DFT results

Crystal & Space group & Method & Phonon free energy at 50 K [meV/atom] & Phonon free energy at 100 K [meV/atom] & Phonon free energy at 200 K [meV/atom] & Phonon free energy at 298 K [meV/atom] & Phonon free energy at 600 K [meV/atom] & Phonon free energy at 1000 K [meV/atom] \\
\hline
tetragonal NdTeF & P4/nmm & r2SCAN & 27 & 22 & 1 & -32 & -176 & -427 \\
monoclinic BaMnAs$_2$O$_8$ & C2/m & r2SCAN+U & 74 & 72 & 63 & 46 & -40 & -207 \\
trigonal iron platinum oxide FePt$_2$O$_6$ & P-31m & r2SCAN & 70 & 68 & 60 & 45 & -37 & -200 \\
cubic strontium gold antimonide Sr$_2$AuSb & Fm-3m & r2SCAN+rVV10 & 13 & 3 & -32 & -79 & -269 & -581 \\